Formula  Symmetry  Method  Result
N2 Sc2 Zr1  R-3m  r²SCAN  plasma frequency ω_p 2.46 eV; rms band velocity at the Fermi level 3.89 ×10⁵ m/s; λ × ρ_0 32.8 ×10⁻¹⁶ Ω m²; lowest Drude plasma frequency 1.26 eV; ħω_p (max) 2.88 eV; ρ × λ (best axis) 24.3 ×10⁻¹⁶ Ω m²
As1 P1 S2 Y4  P2/m  r²SCAN  elastic constant C11 162 GPa; elastic constant C12 44.4 GPa; elastic constant C13 59.2 GPa; elastic constant C22 168 GPa; elastic constant C23 60.7 GPa; elastic constant C33 152 GPa
Eu4 F1 Na5 O16 Si4  I-4  r²SCAN  CBM effective mass 29.00 m0
Al2 Cu3 Se6  I-42d  r²SCAN  rigidity modulus 16.3 GPa; modulus of elasticity 43.7 GPa; transverse contraction ratio 0.34; density ρ 4.88 g/cm^3; inverse volume compressibility 44.9 GPa; A_U 1.3